DFT results

## B2AsBi (space group R3m), same cell size and shape as B2AsSb
r²SCAN results
mean nearest-neighbor separation: 2.111 Å
mean distance d_avg of the 4 nearest atoms from the Bi site: 2.248 Å

## wurtzite InP (space group P63mc), +2.25% shear strain between [0001] and [1-100]
HSE06 results
mean nearest-neighbor separation: 2.548 Å
minimum first-shell distance around P: 2.547 Å
d_max from P to its first coordination shell: 2.560 Å

## GeSe2 (space group I-42d), under biaxial strain of -1.5% in the (110) plane, other dimensions fixed
HSE06 results
mean nearest-neighbor separation: 2.363 Å
minimum first-shell distance around Ge: 2.363 Å
d_max from Ge to its first coordination shell: 2.364 Å

## Heusler NbCo2Al (space group Fm-3m), 120° spin-spiral state
PBEsol results
mean nearest-neighbor separation: 2.551 Å

## H5NCl2 (space group Imm2), +1.8% shear strain between [010] and [001]
HSE06+D3 results
mean nearest-neighbor separation: 1.218 Å
minimum first-shell distance around N: 1.027 Å
d_max from N to its first coordination shell: 1.032 Å

## Ge4Si3C (space group R3m), under biaxial strain of +3% in the (11-20) plane, other dimensions fixed
r²SCAN results
mean nearest-neighbor separation: 2.248 Å
minimum first-shell distance around Ge: 2.270 Å
d_max from Ge to its first coordination shell: 2.534 Å

## Ti7Te (space group Fm-3m), same cell size and shape as Zr7Te
r²SCAN results
remark: doubtful
mean nearest-neighbor separation: 3.173 Å
mean distance d_avg of the 12 nearest atoms from the Ti site: 3.173 Å

## VO (space group P-62m), on the lattice of TiO
r²SCAN results
remark: doubtful
mean nearest-neighbor separation: 2.004 Å
average distance from the V site to the atoms in its nearest-neighbour shell: 2.070 Å

## NaLaZr2O6 (space group R3), -2.25% uniaxial strain along [1-100], other dimensions held
HSE06 results
mean nearest-neighbor separation: 2.113 Å
minimum first-shell distance around Zr: 2.030 Å
d_max from Zr to its first coordination shell: 2.146 Å

## CaNiN (space group P4/mmm), uniaxially strained by +1.6% along [001], zero transverse strain
r²SCAN results
mean nearest-neighbor separation: 2.030 Å
minimum first-shell distance around Ca: 2.522 Å
d_max from Ca to its first coordination shell: 2.522 Å

## CsBrF2 (space group R-3m), same cell size and shape as RbBrF2
PBEsol results
mean nearest-neighbor separation: 2.177 Å
mean distance d_avg of the 6 nearest atoms from the Cs site: 2.824 Å

## Fe5Co6In (space group Immm), +1.6% biaxial strain in the (001) plane, other dimensions held
PBEsol results
mean nearest-neighbor separation: 2.422 Å
minimum first-shell distance around Fe: 2.386 Å
d_max from Fe to its first coordination shell: 2.922 Å

## Te (space group P3121), +5.4% shear strain between [11-20] and [1-100]
HSE06 results
remark: doubtful: the cell may not be fully relaxed
mean nearest-neighbor separation: 2.790 Å
minimum first-shell distance around Te: 2.787 Å
d_max from Te to its first coordination shell: 2.802 Å

## U3RuRh2Sn3 (space group P-6), +1.5% biaxial strain in the (0001) plane, other dimensions held
PBEsol results
mean nearest-neighbor separation: 2.809 Å
minimum first-shell distance around U: 2.935 Å
d_max from U to its first coordination shell: 3.351 Å

## Ga2Al5P4As3 (space group R3m), on the lattice of In2Al5P4As3
r²SCAN results
mean nearest-neighbor separation: 2.444 Å
mean distance d_avg of the 4 nearest atoms from the Ga site: 2.465 Å

## W2Co4CuNi (space group P4/nmm), same cell size and shape as W2Rh4CuNi
r²SCAN results
mean nearest-neighbor separation: 2.635 Å
mean distance d_avg of the 12 nearest atoms from the Co site: 2.679 Å

## orthorhombic CrB, [001], [100] shear strain component = +4.5%
r²SCAN results
mean nearest-neighbor separation: 1.935 Å
minimum first-shell distance around B: 1.768 Å
d_max from B to its first coordination shell: 1.768 Å

## LaGeNO2 (space group Pmma), same cell size and shape as LaTiNO2
r²SCAN results
mean nearest-neighbor separation: 2.091 Å
mean distance d_avg of the 6 nearest atoms from the Ge site: 1.985 Å

## YPt2Sn (space group P63/mmc), uniaxially strained by +3% along [1-100], zero transverse strain
r²SCAN results
mean nearest-neighbor separation: 2.825 Å
minimum first-shell distance around Y: 3.020 Å
d_max from Y to its first coordination shell: 3.072 Å

## Zn4Cu3 (space group I4/mmm), uniaxially strained by +3% along [110], zero transverse strain
r²SCAN results
mean nearest-neighbor separation: 2.514 Å
minimum first-shell distance around Cu: 2.499 Å
d_max from Cu to its first coordination shell: 3.021 Å

## CdTa2Mo (space group P4/mmm), same cell size and shape as CdZr2Mo
r²SCAN results
mean nearest-neighbor separation: 2.911 Å
mean distance d_avg of the 9 nearest atoms from the Ta site: 2.978 Å

## CsHgGaF6 (space group P312), [11-20], [1-100] shear strain component = +4.5%
HSE06 results
mean nearest-neighbor separation: 2.074 Å
minimum first-shell distance around Cs: 2.983 Å
d_max from Cs to its first coordination shell: 3.063 Å

## ZnAl5 (space group Cmmm), on the lattice of ZnGa5
r²SCAN results
mean nearest-neighbor separation: 2.807 Å
mean distance d_avg of the 12 nearest atoms from the Al site: 2.904 Å

## Pd4CuIn5 (space group P3m1), same cell size and shape as Ag4CuIn5
r²SCAN results
remark: doubtful: a control may not isolate what it is meant to, or may not be quite as described
mean nearest-neighbor separation: 2.746 Å
mean distance d_avg of the 12 nearest atoms from the Pd site: 2.985 Å